Simulation summary

crystal, space group, system, functional, result
IrAl2, P-62m, -, PET-OMAD-S (machine-learned potential), mean atomic volume 14 Å^3/atom
ThCd2, P6/mmm, "(10-11) surface, 15.9 Å film", r²SCAN+SOC, E_vac − EF 3.7 eV
SrAcO2I, I4mm, "Cl substituting for I, 20% Cl", HSE06 hybrid DFT, calculated largest energy gap near the Fermi level 4.308 eV; calculated highest occupied to lowest unoccupied eigenvalue gap 4.308 eV
Rh3Ga(100) slab, I4/mmm, 7.7 Å thick film, DFT-LDA, DOS near EF (about ±0.2 eV) 1.131 states/eV per atom